First-principles data

A neutral H interstitial in SrAg4In8 (space group C2/m) (26-atom cell) was studied in DFT-r2SCAN, where its maximum host-atom displacement equals 0.163 angstrom.
Neutral interstitial O in SnS (space group P21/m, No. 11) (32-atom supercell) was studied in r²SCAN+rVV10, where its maximum host-atom displacement equals 0.650 angstrom.
Within DFT-r2SCAN, a neutral Y interstitial in YAuO2 (space group R-3m) (28-atom cell) is found to have a maximum host-atom displacement of 1.403 angstrom.
Within DFT-r2SCAN, neutral interstitial H in Ag6SrBa2 (space group P-31m, No. 162) (27-atom supercell) is found to have a maximum host-atom displacement of 0.098 angstrom.
Neutral interstitial C in Sn3Yb5 (space group I4/mcm, No. 140) (32-atom supercell) was studied in DFT-r2SCAN, where its maximum host-atom displacement equals 0.172 angstrom.
A neutral N interstitial in TiCuAl4 (space group I4/mmm) (24-atom cell) was studied in DFT-r2SCAN, where its maximum host-atom displacement equals 2.434 angstrom.
Within DFT-r2SCAN, neutral interstitial O in VTi2O5 (space group C2/c, No. 15) (32-atom supercell) is found to have a maximum host-atom displacement of 2.008 angstrom.
Within r²SCAN+rVV10, a neutral H interstitial in NbWMo2Se8 (space group Cm) (24-atom cell) is found to have a maximum host-atom displacement of 0.050 angstrom.
A neutral O vacancy (next to 1 Ti) in Pb3Zr2TiO9 (space group P3m1) (30-atom cell) was studied in DFT-r2SCAN, where its maximum host-atom displacement equals 0.506 angstrom.
Within DFT-r2SCAN, neutral interstitial H in ZnCs2F5 (space group P4/mmm, No. 123) (32-atom supercell) is found to have a maximum host-atom displacement of 1.343 angstrom.
Neutral interstitial O in RuY6I10 (space group P-1, No. 2) (34-atom supercell) was studied in DFT-HSE06, where its maximum host-atom displacement equals 0.453 angstrom.
A neutral O interstitial in Ti3Mo4RuN8 (space group Cm) (32-atom cell) was studied in DFT-r2SCAN, where its maximum host-atom displacement equals 0.492 angstrom.
Neutral interstitial B in Cu3NiSr2Si2 (space group P3m1, No. 156) (32-atom supercell) was studied in DFT-r2SCAN, where its maximum host-atom displacement equals 0.598 angstrom.
A neutral P interstitial in TaP (space group I41md) (36-atom cell) was studied in DFT-r2SCAN, where its maximum host-atom displacement equals 0.327 angstrom.
Within DFT-r2SCAN, a neutral C interstitial in Mg2Rh4SnGe (space group P4/mmm) (32-atom cell) is found to have a maximum host-atom displacement of 0.551 angstrom.
Within DFT-r2SCAN, a neutral C interstitial in NiAu3 (space group P4/mmm) (32-atom cell) is found to have a maximum host-atom displacement of 0.481 angstrom.
Neutral interstitial Cu in Sr2NH (space group R-3m, No. 166) (28-atom supercell) was studied in DFT-HSE06, where its maximum host-atom displacement equals 1.528 angstrom.
Within DFT-r2SCAN, neutral interstitial Pd in Zn2Pd3O8 (space group C2/m, No. 12) (26-atom supercell) is found to have a maximum host-atom displacement of 0.237 angstrom.
Within DFT-r2SCAN, a neutral H interstitial in YSc2S3 (space group P-3m1) (24-atom cell) is found to have a maximum host-atom displacement of 0.227 angstrom.
A neutral C interstitial in IrCu7 (space group Fm-3m) (32-atom cell) was studied in DFT-r2SCAN, where its maximum host-atom displacement equals 0.123 angstrom.
Within DFT-PBEsol, a neutral Al interstitial in Al4NAs3 (space group C2) (48-atom cell) is found to have a maximum host-atom displacement of 1.879 angstrom.
A neutral B interstitial in Y3PdIn2Al3 (space group P31m) (27-atom cell) was studied in DFT-r2SCAN, where its maximum host-atom displacement equals 0.208 angstrom.
Neutral interstitial Cu in Cu6Y2Ca (space group P6/mmm, No. 191) (27-atom supercell) was studied in DFT-r2SCAN, where its maximum host-atom displacement equals 0.897 angstrom.
A neutral N interstitial in NbCo9Al2 (space group P4/mmm) (48-atom cell) was studied in DFT-PBEsol, where its maximum host-atom displacement equals 0.112 angstrom.